[rVV10] TiSTe (P-3m1), -4.5% biaxial strain in the (0001) plane, other dimensions held: lowest optical phonon at the zone centre (negative if imaginary) = 39.56 cm⁻¹